Calculated properties

KNaBa2Br6 (space group R3), ε_biax = +1.5% in the (0001) plane, all other strains zero; PBEsol; lowest optical phonon at the zone centre (negative if imaginary): 40.85 cm⁻¹; mean electronic relative permittivity: 2.836; long-wavelength refractive index (mean over directions): 1.684; birefringence (extraordinary less ordinary index): -0.011